Computed values

## Sr2ZrIrO6 in I4/m, neutral O vacancy, site 8h at 0.21 0.3 0, O-rich
r2SCAN results
formation energy: 4.29 eV

## AgZnCr4Se8 in #216, point defect V_Ag^{×}, Ag-rich regime
r2SCAN results
formation energy: 0.88 eV

## Ti2ZnN MAX phase, point defect V_Zn^{×}, Zn-rich regime
r2SCAN results
formation energy: 2.31 eV

## CuPS3 in P42/mnm, neutral S vacancy, site 4f at 0.21 0.21 0, S-rich
r2SCAN results
formation energy: 1.29 eV

## ZnTe in F-43m, neutral Te vacancy, Te-rich
r²SCAN+rVV10 results
formation energy: 3.56 eV

## Fr2BeH4 in #62, point defect V_Fr^{×}, Wyckoff position 4c at (0.01, 0.25, 0.18), Fr-rich limit
r2SCAN results
formation energy: 3.23 eV

## Y2GeO5 in #15, point defect V_Y^{×}, 8f site at (0.04, 0.24, 0.46), Y-rich conditions
r2SCAN results
formation energy: 13.86 eV

## KCa2Fe4As4F2 in #139, point defect V_As^{×}, in the arsenic-rich limit, 4e position at fractional coordinates 0, 0, 0.43
r2SCAN results
remark: Another defect let the crystal relax to a form that is 2 meV per atom lower, so the crystal may be unstable, though in a metal so small a gain may come from the sampling of k-points
formation energy: 2.59 eV

## BaCuIn2 in Cmcm, neutral Ba vacancy, Ba-rich
r2SCAN results
formation energy: 2.59 eV

## Nd2Co3Al9 in #63, point defect V_Al^{×}, Wyckoff site 16h, x = 0.17, y = 0.17, z = 0.57, aluminum-rich growth
r2SCAN results
formation energy: 2.58 eV

## YB4 in P4/mbm, neutral Y vacancy, Y-rich
r2SCAN results
formation energy: 4.64 eV

## Ca2ZnAsP in #36, point defect V_Zn^{×}, Zn-rich regime
r2SCAN results
formation energy: 2.16 eV

## ZrNi2Si2 in #139, point defect V_Ni^{×}, Ni-rich regime
r2SCAN results
formation energy: 1.37 eV

## Ti5FeNi4 in P4/mmm, neutral Fe vacancy, Fe-rich
r2SCAN results
remark: Another defect let the crystal relax to a form that is 6 meV per atom lower, so the crystal may be unstable, though in a metal so small a gain may come from the sampling of k-points
formation energy: 1.02 eV

## delafossite YCuO2 in R-3m, neutral Cu vacancy, Cu-rich
r2SCAN results
formation energy: 1.64 eV

## Hf2S in P63/mmc, neutral Hf vacancy, Hf-rich
r2SCAN results
formation energy: 2.70 eV

## L12 MnPt3 in #221, point defect V_Pt^{×}, Pt-rich regime
r2SCAN results
formation energy: 1.83 eV

## witherite (BaCO3), point defect V_Ba^{×}, Ba-rich regime
r2SCAN results
formation energy: 10.65 eV

## YBiO4 in #13, point defect V_O^{×}, Wyckoff site 4g, x = 0.24, y = 0.06, z = 0.57, oxygen-rich environment
r2SCAN results
formation energy: 1.07 eV

## Ba3FeSbO7 in I4mm, neutral Ba vacancy, site 2a at 0 0 0.37, Ba-rich
r²SCAN+U results
formation energy: 6.87 eV

## Sb in Im-3m, neutral Sb vacancy, Sb-rich
r²SCAN+rVV10 results
formation energy: -0.73 eV
experimental value: Sb (rhombohedral, R-3m): vacancy formation energy = 1.4 eV

## GaGeTe in R-3m, neutral Te vacancy, Te-rich
r²SCAN+rVV10 results
formation energy: 2.74 eV

## Ir5ZnIn2B2 in #127, point defect V_In^{×}, In-rich regime
r2SCAN results
formation energy: 0.09 eV

## SrSbF5 in #57, point defect V_F^{×}, 4d position, fractional coordinates 0.08, 0.21, 0.25, F-rich chemical potential
r2SCAN results
formation energy: 5.13 eV